DFT results

* InGa7 (I4/mmm): HSE06 hybrid DFT volume 19.6 A^3/atom